Simulation summary

[a learned potential, on slabs that it relaxed and DFT didn't] orthorhombic Ni4Nb2O9 (Pbcn): weighted surface energy ⟨γ⟩ from the Wulff construction (slabs optimised with an ML potential, not with DFT) = 1.39 J/m², area fraction of the dominant facet family in the Wulff shape (MLIP-relaxed slabs, no DFT relaxation) = 38 %, flatness of the Wulff polyhedron based on surface slabs relaxed only with a machine-learned force field = 1.01, elongation of the equilibrium crystal shape from slabs relaxed with a machine-learned potential rather than DFT = 1.02, Wulff shape sphericity (MLIP-relaxed slabs, no DFT relaxation) = 0.94
[a learned potential, on slabs that it relaxed and DFT didn't] Ba2MgO3 (barium magnesium oxide) (C2/c): weighted surface energy ⟨γ⟩ from the Wulff construction (slabs optimised with an ML potential, not with DFT) = 0.86 J/m², area fraction of the dominant facet family in the Wulff shape (MLIP-relaxed slabs, no DFT relaxation) = 23 %, flatness of the Wulff polyhedron based on surface slabs relaxed only with a machine-learned force field = 1.09, elongation of the equilibrium crystal shape from slabs relaxed with a machine-learned potential rather than DFT = 1.093, Wulff shape sphericity (MLIP-relaxed slabs, no DFT relaxation) = 0.92
[a learned potential, on slabs that it relaxed and DFT didn't] Zn3In2Se6 (zinc indium selenide) (Cm): weighted surface energy ⟨γ⟩ from the Wulff construction (slabs optimised with an ML potential, not with DFT) = 0.63 J/m², area fraction of the dominant facet family in the Wulff shape (MLIP-relaxed slabs, no DFT relaxation) = 34 %, flatness of the Wulff polyhedron based on surface slabs relaxed only with a machine-learned force field = 1.06, elongation of the equilibrium crystal shape from slabs relaxed with a machine-learned potential rather than DFT = 1.1, Wulff shape sphericity (MLIP-relaxed slabs, no DFT relaxation) = 0.91
[a learned potential, on slabs that it relaxed and DFT didn't] BaPtSn3 intermetallic (I4mm), face: (0 0 1): weighted surface energy ⟨γ⟩ from the Wulff construction (slabs optimised with an ML potential, not with DFT) = 0.90 J/m², area fraction of the dominant facet family in the Wulff shape (MLIP-relaxed slabs, no DFT relaxation) = 33 %, flatness of the Wulff polyhedron based on surface slabs relaxed only with a machine-learned force field = 1, elongation of the equilibrium crystal shape from slabs relaxed with a machine-learned potential rather than DFT = 1.08, Wulff shape sphericity (MLIP-relaxed slabs, no DFT relaxation) = 0.96, proportion of the equilibrium habit covered by {001} faces, based on MLP-relaxed slabs without DFT re-relaxation = 0.60 %
[a learned potential, on slabs that it relaxed and DFT didn't] FeAlTiO5 (Cmc21): weighted surface energy ⟨γ⟩ from the Wulff construction (slabs optimised with an ML potential, not with DFT) = 1.18 J/m², area fraction of the dominant facet family in the Wulff shape (MLIP-relaxed slabs, no DFT relaxation) = 46 %, flatness of the Wulff polyhedron based on surface slabs relaxed only with a machine-learned force field = 1.01, elongation of the equilibrium crystal shape from slabs relaxed with a machine-learned potential rather than DFT = 1.05, Wulff shape sphericity (MLIP-relaxed slabs, no DFT relaxation) = 0.87
[a learned potential, on slabs that it relaxed and DFT didn't] CaSc2O4 (Pnma): weighted surface energy ⟨γ⟩ from the Wulff construction (slabs optimised with an ML potential, not with DFT) = 1.58 J/m², area fraction of the dominant facet family in the Wulff shape (MLIP-relaxed slabs, no DFT relaxation) = 35 %, flatness of the Wulff polyhedron based on surface slabs relaxed only with a machine-learned force field = 1.08, elongation of the equilibrium crystal shape from slabs relaxed with a machine-learned potential rather than DFT = 1.06, Wulff shape sphericity (MLIP-relaxed slabs, no DFT relaxation) = 0.933
[a learned potential, on slabs that it relaxed and DFT didn't] Zn2SnGeAs4 (I-4), face: (0 0 1): weighted surface energy ⟨γ⟩ from the Wulff construction (slabs optimised with an ML potential, not with DFT) = 0.89 J/m², area fraction of the dominant facet family in the Wulff shape (MLIP-relaxed slabs, no DFT relaxation) = 32 %, flatness of the Wulff polyhedron based on surface slabs relaxed only with a machine-learned force field = 1, elongation of the equilibrium crystal shape from slabs relaxed with a machine-learned potential rather than DFT = 1.06, Wulff shape sphericity (MLIP-relaxed slabs, no DFT relaxation) = 0.96, proportion of the equilibrium habit covered by {001} faces, based on MLP-relaxed slabs without DFT re-relaxation = 1 %
[a learned potential, on slabs that it relaxed and DFT didn't] As2Te3O11 (P-1): weighted surface energy ⟨γ⟩ from the Wulff construction (slabs optimised with an ML potential, not with DFT) = 0.33 J/m², area fraction of the dominant facet family in the Wulff shape (MLIP-relaxed slabs, no DFT relaxation) = 56 %, flatness of the Wulff polyhedron based on surface slabs relaxed only with a machine-learned force field = 3.1, elongation of the equilibrium crystal shape from slabs relaxed with a machine-learned potential rather than DFT = 1.4, Wulff shape sphericity (MLIP-relaxed slabs, no DFT relaxation) = 0.68
[a learned potential, on slabs that it relaxed and DFT didn't] Eu5Zr3S12 (europium zirconium sulfide) (P-62m), face: (0 0 1): weighted surface energy ⟨γ⟩ from the Wulff construction (slabs optimised with an ML potential, not with DFT) = 0.68 J/m², area fraction of the dominant facet family in the Wulff shape (MLIP-relaxed slabs, no DFT relaxation) = 51 %, flatness of the Wulff polyhedron based on surface slabs relaxed only with a machine-learned force field = 1, elongation of the equilibrium crystal shape from slabs relaxed with a machine-learned potential rather than DFT = 1.17, Wulff shape sphericity (MLIP-relaxed slabs, no DFT relaxation) = 0.94, proportion of the equilibrium habit covered by {001} faces, based on MLP-relaxed slabs without DFT re-relaxation = 0.00 %
[a learned potential, on slabs that it relaxed and DFT didn't] NaInSi2O6 clinopyroxene, face: (1 1 -1): weighted surface energy ⟨γ⟩ from the Wulff construction (slabs optimised with an ML potential, not with DFT) = 1.078 J/m², area fraction of the dominant facet family in the Wulff shape (MLIP-relaxed slabs, no DFT relaxation) = 52 %, flatness of the Wulff polyhedron based on surface slabs relaxed only with a machine-learned force field = 1, elongation of the equilibrium crystal shape from slabs relaxed with a machine-learned potential rather than DFT = 1.31, Wulff shape sphericity (MLIP-relaxed slabs, no DFT relaxation) = 0.85, area fraction of {11−1} facets in the Wulff shape (MLIP-relaxed slabs, no DFT relaxation) = 44 %
[a learned potential, on slabs that it relaxed and DFT didn't] Zn2SnSiP4 (I-4): weighted surface energy ⟨γ⟩ from the Wulff construction (slabs optimised with an ML potential, not with DFT) = 1.09 J/m², area fraction of the dominant facet family in the Wulff shape (MLIP-relaxed slabs, no DFT relaxation) = 33 %, flatness of the Wulff polyhedron based on surface slabs relaxed only with a machine-learned force field = 1, elongation of the equilibrium crystal shape from slabs relaxed with a machine-learned potential rather than DFT = 1.05, Wulff shape sphericity (MLIP-relaxed slabs, no DFT relaxation) = 0.96
[a learned potential, on slabs that it relaxed and DFT didn't] In4SbTe3 (I4/mmm): weighted surface energy ⟨γ⟩ from the Wulff construction (slabs optimised with an ML potential, not with DFT) = 0.433 J/m², area fraction of the dominant facet family in the Wulff shape (MLIP-relaxed slabs, no DFT relaxation) = 47 %, flatness of the Wulff polyhedron based on surface slabs relaxed only with a machine-learned force field = 1, elongation of the equilibrium crystal shape from slabs relaxed with a machine-learned potential rather than DFT = 1.05, Wulff shape sphericity (MLIP-relaxed slabs, no DFT relaxation) = 0.89
[a learned potential, on slabs that it relaxed and DFT didn't] Gd3YO6 (gadolinium yttrium oxide) (R-3): weighted surface energy ⟨γ⟩ from the Wulff construction (slabs optimised with an ML potential, not with DFT) = 1.41 J/m², area fraction of the dominant facet family in the Wulff shape (MLIP-relaxed slabs, no DFT relaxation) = 21 %, flatness of the Wulff polyhedron based on surface slabs relaxed only with a machine-learned force field = 1.04, elongation of the equilibrium crystal shape from slabs relaxed with a machine-learned potential rather than DFT = 1, Wulff shape sphericity (MLIP-relaxed slabs, no DFT relaxation) = 0.949
[a learned potential, on slabs that it relaxed and DFT didn't] FeNiPt2 intermetallic (P4/mmm): weighted surface energy ⟨γ⟩ from the Wulff construction (slabs optimised with an ML potential, not with DFT) = 2.44 J/m², area fraction of the dominant facet family in the Wulff shape (MLIP-relaxed slabs, no DFT relaxation) = 56.2 %, flatness of the Wulff polyhedron based on surface slabs relaxed only with a machine-learned force field = 1.03, elongation of the equilibrium crystal shape from slabs relaxed with a machine-learned potential rather than DFT = 1, Wulff shape sphericity (MLIP-relaxed slabs, no DFT relaxation) = 0.94
[a learned potential, on slabs that it relaxed and DFT didn't] manganomanganic oxide (Mn3O4) (I4_1/amd): weighted surface energy ⟨γ⟩ from the Wulff construction (slabs optimised with an ML potential, not with DFT) = 1.29 J/m², area fraction of the dominant facet family in the Wulff shape (MLIP-relaxed slabs, no DFT relaxation) = 29 %, flatness of the Wulff polyhedron based on surface slabs relaxed only with a machine-learned force field = 1.234, elongation of the equilibrium crystal shape from slabs relaxed with a machine-learned potential rather than DFT = 1, Wulff shape sphericity (MLIP-relaxed slabs, no DFT relaxation) = 0.94
[a learned potential, on slabs that it relaxed and DFT didn't] ZnZrNb2O8 (zinc zirconium niobium oxide) (P2/c): weighted surface energy ⟨γ⟩ from the Wulff construction (slabs optimised with an ML potential, not with DFT) = 1.10 J/m², area fraction of the dominant facet family in the Wulff shape (MLIP-relaxed slabs, no DFT relaxation) = 33 %, flatness of the Wulff polyhedron based on surface slabs relaxed only with a machine-learned force field = 1.12, elongation of the equilibrium crystal shape from slabs relaxed with a machine-learned potential rather than DFT = 1.31, Wulff shape sphericity (MLIP-relaxed slabs, no DFT relaxation) = 0.904
[a learned potential, on slabs that it relaxed and DFT didn't] GeSi2Se6 (Fdd2): weighted surface energy ⟨γ⟩ from the Wulff construction (slabs optimised with an ML potential, not with DFT) = 0.40 J/m², area fraction of the dominant facet family in the Wulff shape (MLIP-relaxed slabs, no DFT relaxation) = 42 %, flatness of the Wulff polyhedron based on surface slabs relaxed only with a machine-learned force field = 1.32, elongation of the equilibrium crystal shape from slabs relaxed with a machine-learned potential rather than DFT = 1.19, Wulff shape sphericity (MLIP-relaxed slabs, no DFT relaxation) = 0.92
[a learned potential, on slabs that it relaxed and DFT didn't] W3B2 (tungsten boride) (P4/mbm): weighted surface energy ⟨γ⟩ from the Wulff construction (slabs optimised with an ML potential, not with DFT) = 3.371 J/m², area fraction of the dominant facet family in the Wulff shape (MLIP-relaxed slabs, no DFT relaxation) = 35 %, flatness of the Wulff polyhedron based on surface slabs relaxed only with a machine-learned force field = 1.05, elongation of the equilibrium crystal shape from slabs relaxed with a machine-learned potential rather than DFT = 1, Wulff shape sphericity (MLIP-relaxed slabs, no DFT relaxation) = 0.96
[a learned potential, on slabs that it relaxed and DFT didn't] Al3Se2S2 (C2/m): weighted surface energy ⟨γ⟩ from the Wulff construction (slabs optimised with an ML potential, not with DFT) = 0.218 J/m², area fraction of the dominant facet family in the Wulff shape (MLIP-relaxed slabs, no DFT relaxation) = 34 %, flatness of the Wulff polyhedron based on surface slabs relaxed only with a machine-learned force field = 1.26, elongation of the equilibrium crystal shape from slabs relaxed with a machine-learned potential rather than DFT = 1.46, Wulff shape sphericity (MLIP-relaxed slabs, no DFT relaxation) = 0.86
[a learned potential, on slabs that it relaxed and DFT didn't] Mn6Fe7 intermetallic (R-3m): weighted surface energy ⟨γ⟩ from the Wulff construction (slabs optimised with an ML potential, not with DFT) = 2.335 J/m², area fraction of the dominant facet family in the Wulff shape (MLIP-relaxed slabs, no DFT relaxation) = 18 %, flatness of the Wulff polyhedron based on surface slabs relaxed only with a machine-learned force field = 1.01, elongation of the equilibrium crystal shape from slabs relaxed with a machine-learned potential rather than DFT = 1, Wulff shape sphericity (MLIP-relaxed slabs, no DFT relaxation) = 0.99
[a learned potential, on slabs that it relaxed and DFT didn't] MgInAlTe4 (magnesium indium aluminum telluride) (I-4), face: (1 1 2): weighted surface energy ⟨γ⟩ from the Wulff construction (slabs optimised with an ML potential, not with DFT) = 0.58 J/m², area fraction of the dominant facet family in the Wulff shape (MLIP-relaxed slabs, no DFT relaxation) = 38 %, flatness of the Wulff polyhedron based on surface slabs relaxed only with a machine-learned force field = 1, elongation of the equilibrium crystal shape from slabs relaxed with a machine-learned potential rather than DFT = 1.04, Wulff shape sphericity (MLIP-relaxed slabs, no DFT relaxation) = 0.962, proportion of the equilibrium habit covered by {112} faces, based on MLP-relaxed slabs without DFT re-relaxation = 0.00 %
[a learned potential, on slabs that it relaxed and DFT didn't] pyroxene CaNiGe2O6: weighted surface energy ⟨γ⟩ from the Wulff construction (slabs optimised with an ML potential, not with DFT) = 1.12 J/m², area fraction of the dominant facet family in the Wulff shape (MLIP-relaxed slabs, no DFT relaxation) = 45 %, flatness of the Wulff polyhedron based on surface slabs relaxed only with a machine-learned force field = 1.25, elongation of the equilibrium crystal shape from slabs relaxed with a machine-learned potential rather than DFT = 1.028, Wulff shape sphericity (MLIP-relaxed slabs, no DFT relaxation) = 0.89
[a learned potential, on slabs that it relaxed and DFT didn't] CuAlSnS4 (copper aluminum tin sulfide) (Imma): weighted surface energy ⟨γ⟩ from the Wulff construction (slabs optimised with an ML potential, not with DFT) = 0.70 J/m², area fraction of the dominant facet family in the Wulff shape (MLIP-relaxed slabs, no DFT relaxation) = 24 %, flatness of the Wulff polyhedron based on surface slabs relaxed only with a machine-learned force field = 1.016, elongation of the equilibrium crystal shape from slabs relaxed with a machine-learned potential rather than DFT = 1, Wulff shape sphericity (MLIP-relaxed slabs, no DFT relaxation) = 0.93
[a learned potential, on slabs that it relaxed and DFT didn't] Mg3Cd2In6 (P-1): weighted surface energy ⟨γ⟩ from the Wulff construction (slabs optimised with an ML potential, not with DFT) = 0.62 J/m², area fraction of the dominant facet family in the Wulff shape (MLIP-relaxed slabs, no DFT relaxation) = 19 %, flatness of the Wulff polyhedron based on surface slabs relaxed only with a machine-learned force field = 1.03, elongation of the equilibrium crystal shape from slabs relaxed with a machine-learned potential rather than DFT = 1.02, Wulff shape sphericity (MLIP-relaxed slabs, no DFT relaxation) = 0.93
[a learned potential, on slabs that it relaxed and DFT didn't] Dion–Jacobson layered perovskite CsBa2Nb3O10: weighted surface energy ⟨γ⟩ from the Wulff construction (slabs optimised with an ML potential, not with DFT) = 0.604 J/m², area fraction of the dominant facet family in the Wulff shape (MLIP-relaxed slabs, no DFT relaxation) = 57 %, flatness of the Wulff polyhedron based on surface slabs relaxed only with a machine-learned force field = 2.7, elongation of the equilibrium crystal shape from slabs relaxed with a machine-learned potential rather than DFT = 1, Wulff shape sphericity (MLIP-relaxed slabs, no DFT relaxation) = 0.77
[a learned potential, on slabs that it relaxed and DFT didn't] HfTi3Sb2 (hafnium titanium antimonide) (I4mm): weighted surface energy ⟨γ⟩ from the Wulff construction (slabs optimised with an ML potential, not with DFT) = 1.61 J/m², area fraction of the dominant facet family in the Wulff shape (MLIP-relaxed slabs, no DFT relaxation) = 47 %, flatness of the Wulff polyhedron based on surface slabs relaxed only with a machine-learned force field = 1.073, elongation of the equilibrium crystal shape from slabs relaxed with a machine-learned potential rather than DFT = 1, Wulff shape sphericity (MLIP-relaxed slabs, no DFT relaxation) = 0.93
[a learned potential, on slabs that it relaxed and DFT didn't] LaPO4 (P21/c): weighted surface energy ⟨γ⟩ from the Wulff construction (slabs optimised with an ML potential, not with DFT) = 0.88 J/m², area fraction of the dominant facet family in the Wulff shape (MLIP-relaxed slabs, no DFT relaxation) = 42 %, flatness of the Wulff polyhedron based on surface slabs relaxed only with a machine-learned force field = 1.05, elongation of the equilibrium crystal shape from slabs relaxed with a machine-learned potential rather than DFT = 1.542, Wulff shape sphericity (MLIP-relaxed slabs, no DFT relaxation) = 0.86
[a learned potential, on slabs that it relaxed and DFT didn't] TiMoN2 (titanium molybdenum nitride) (Pnma): weighted surface energy ⟨γ⟩ from the Wulff construction (slabs optimised with an ML potential, not with DFT) = 2.365 J/m², area fraction of the dominant facet family in the Wulff shape (MLIP-relaxed slabs, no DFT relaxation) = 29 %, flatness of the Wulff polyhedron based on surface slabs relaxed only with a machine-learned force field = 1.09, elongation of the equilibrium crystal shape from slabs relaxed with a machine-learned potential rather than DFT = 1.03, Wulff shape sphericity (MLIP-relaxed slabs, no DFT relaxation) = 0.96
[a learned potential, on slabs that it relaxed and DFT didn't] SrPdGa3 (Cmcm), face: (0 1 0): weighted surface energy ⟨γ⟩ from the Wulff construction (slabs optimised with an ML potential, not with DFT) = 1.12 J/m², area fraction of the dominant facet family in the Wulff shape (MLIP-relaxed slabs, no DFT relaxation) = 23 %, flatness of the Wulff polyhedron based on surface slabs relaxed only with a machine-learned force field = 1.008, elongation of the equilibrium crystal shape from slabs relaxed with a machine-learned potential rather than DFT = 1, Wulff shape sphericity (MLIP-relaxed slabs, no DFT relaxation) = 0.97, proportion of the equilibrium habit covered by {010} faces, based on MLP-relaxed slabs without DFT re-relaxation = 2 %
[a learned potential, on slabs that it relaxed and DFT didn't] Sc4S3 (scandium sulfide) (Cmmm): weighted surface energy ⟨γ⟩ from the Wulff construction (slabs optimised with an ML potential, not with DFT) = 0.93 J/m², area fraction of the dominant facet family in the Wulff shape (MLIP-relaxed slabs, no DFT relaxation) = 66 %, flatness of the Wulff polyhedron based on surface slabs relaxed only with a machine-learned force field = 1.01, elongation of the equilibrium crystal shape from slabs relaxed with a machine-learned potential rather than DFT = 1.04, Wulff shape sphericity (MLIP-relaxed slabs, no DFT relaxation) = 0.82
[a learned potential, on slabs that it relaxed and DFT didn't] two-layer pseudowollastonite (monocalcium silicate): weighted surface energy ⟨γ⟩ from the Wulff construction (slabs optimised with an ML potential, not with DFT) = 1.05 J/m², area fraction of the dominant facet family in the Wulff shape (MLIP-relaxed slabs, no DFT relaxation) = 25 %, flatness of the Wulff polyhedron based on surface slabs relaxed only with a machine-learned force field = 1.149, elongation of the equilibrium crystal shape from slabs relaxed with a machine-learned potential rather than DFT = 1.32, Wulff shape sphericity (MLIP-relaxed slabs, no DFT relaxation) = 0.91
[a learned potential, on slabs that it relaxed and DFT didn't] ScTiSn intermetallic (P4/nmm): weighted surface energy ⟨γ⟩ from the Wulff construction (slabs optimised with an ML potential, not with DFT) = 1.39 J/m², area fraction of the dominant facet family in the Wulff shape (MLIP-relaxed slabs, no DFT relaxation) = 42 %, flatness of the Wulff polyhedron based on surface slabs relaxed only with a machine-learned force field = 1.495, elongation of the equilibrium crystal shape from slabs relaxed with a machine-learned potential rather than DFT = 1, Wulff shape sphericity (MLIP-relaxed slabs, no DFT relaxation) = 0.89